First-principles data

r2SCAN+rVV10 gives Ga substituting for Mg in Ca2MgO3 in P-3m1 (1 in 4) a substitution energy of 4.20 eV. SevenNet-0 (machine-learned potential) predicts that As_P (8-fold site) in La2ScRh4P3 in P-4m2, #115 (on 1 of 12 sublattice sites) has a substitution energy of 0.01 eV. DFT-r2SCAN gives Ge substituting for Bi in RbInBiH in R3m (1 in 8) a substitution energy of 1.13 eV. SevenNet-0 (machine-learned potential) gives N_C in V4ZnGeC2 in P-6m2, #187 (on 1 of 8 sublattice sites) a substitution energy of -0.90 eV. DFT-PBEsol gives Mn_Ag (3-fold site) in Ag5Bi2O6 in P-31m, #162 (on 1 of 15 sublattice sites) a substitution energy of -2.86 eV. DFT (LDA) gives Pb_Cd in cadmium carbodiimide in R-3m, #166 (on 1 of 13 sublattice sites) (remark: doubtful: it includes the strain energy of another functional's geometry) a substitution energy of 0.40 eV. BLYP gives Ti_V in Cu3VS4 in I-42m, #121 (on 1 of 4 sublattice sites) (remark: doubtful: it includes the strain energy of another functional's geometry) a substitution energy of -0.97 eV. DFT-HSE06 predicts that P substituting for Te (site 2 of 3) in Cd5ZnSe3Te3 in P3m1 (1 in 9) (remark: doubtful: it includes the strain energy of another functional's geometry) has a substitution energy of 2.10 eV. OFR2 gives Re_Si in Bi2Si3O9 in P6_3/m, #176 (on 1 of 6 sublattice sites) (remark: doubtful: it includes the strain energy of another functional's geometry) a substitution energy of 6.66 eV. BLYP predicts that Cs substituting for Rb in Rb2HgSnTe4 in I-42m (1 in 8) (remark: doubtful: it includes the strain energy of another functional's geometry) has a substitution energy of -0.09 eV. DFT-HSE06 gives P_Te (next to 4 Cd) in Cd3HgSeTe3 in P3m1, #156 (on 1 of 12 sublattice sites) (remark: doubtful: it includes the strain energy of another functional's geometry) a substitution energy of 1.96 eV. DFT-PBEsol gives In_Al (14-fold site) in Fe4Al3Si in P4/mmm, #123 (on 1 of 12 sublattice sites) a substitution energy of 2.05 eV. DFT-r2SCAN gives Bi substituting for S in Sr2Fe3O3S2 in Pbam (1 in 8) a substitution energy of 3.56 eV. DFT-HSE06 gives Pb_Ba (12-fold site) in BaHf2O5 in C2/m, #12 (on 1 of 6 sublattice sites) a substitution energy of 4.48 eV. rVV10 predicts that As_Te (site 2 of 2) in WMoSe2Te2 in P-3m1, #164 (on 1 of 16 sublattice sites) has a substitution energy of 0.53 eV. DFT-HSE06 gives Mg_Ti in ZrTiMoCu in F-43m, #216 (on 1 of 8 sublattice sites) (remark: doubtful: it includes the strain energy of another functional's geometry) a substitution energy of 1.04 eV. PET-MAD-S 1.6+D3(BJ) (machine-learned potential) predicts that Sc_Bi (6-fold site) in laitakarite (Bi4Se3) (on 1 of 16 sublattice sites) has a substitution energy of -3.36 eV. DFT-r2SCAN gives Ge substituting for Al (site 3 of 5) in Sr2MgAl7 in P-4m2 (1 in 28) a substitution energy of 0.05 eV. DFT-PBEsol gives Cl_S (next to 2 Nb and 1 W) in a sheet of NbWS2Te2 (on 1 of 12 sublattice sites) (remark: doubtful: the cells may differ in a second way, such as a distortion that only some of them made, so their differences needn't come from the stated change) a substitution energy of -0.24 eV. DFT (LDA) predicts that Se_Sn in α-elemental tin (on 1 of 32 sublattice sites) (remark: doubtful: it includes the strain energy of another functional's geometry) has a substitution energy of 0.59 eV. DFT-PBEsol gives Ag substituting for Nb in NbS in P-3m1 (1 in 18) a substitution energy of 2.30 eV. PBEsol+D3 predicts that Ca_Ba in BaLa2ZnO5 in I4/mcm, #140 (on 1 of 4 sublattice sites) (remark: doubtful: it includes the strain energy of another functional's geometry) has a substitution energy of 0.88 eV. DFT-HSE06 gives Pb_Ir in B2 IrAl (on 1 of 16 sublattice sites) (remark: doubtful: it includes the strain energy of another functional's geometry) a substitution energy of 6.67 eV. DFT (LDA) predicts that Cs_K in K2P2O5F2 in C2/c, #15 (on 1 of 8 sublattice sites) (remark: doubtful: it includes the strain energy of another functional's geometry) has a substitution energy of 0.32 eV. vdW-DF2 gives S_Sb (site 3 of 3) in In6AsSb5 in P-1, #2 (on 1 of 10 sublattice sites) (remark: doubtful: it includes the strain energy of another functional's geometry) a substitution energy of -1.27 eV. DFT-PBEsol predicts that Si_Ga (12-fold site) in LaCu4Ga6 in P-6m2, #187 (on 1 of 18 sublattice sites) has a substitution energy of 0.39 eV. DFT-PBEsol gives Br_O in scheelite hafnium germanate (on 1 of 16 sublattice sites) a substitution energy of 6.70 eV. DFT-PBEsol predicts that In_Ag in SrAg2GaSn in I4mm, #107 (on 1 of 10 sublattice sites) has a substitution energy of -0.19 eV. DFT-PBEsol predicts that Ge substituting for O (site 2 of 3) in theta-Al2O3 in C2/m (1 in 36) has a substitution energy of 11.80 eV. DFT-PBEsol gives N_O in double perovskite Ba2MgUO6 (on 1 of 18 sublattice sites) a substitution energy of 5.26 eV. WC gives Cu_In (site 1 of 2) in indium orthovanadate-I (on 1 of 4 sublattice sites) (remark: doubtful: it includes the strain energy of another functional's geometry) a substitution energy of 4.16 eV. DFT-r2SCAN gives Sb substituting for Te (next to 2 Pb and 4 Sn) in PbSn3Te4 in Cmmm (1 in 16) a substitution energy of 0.92 eV.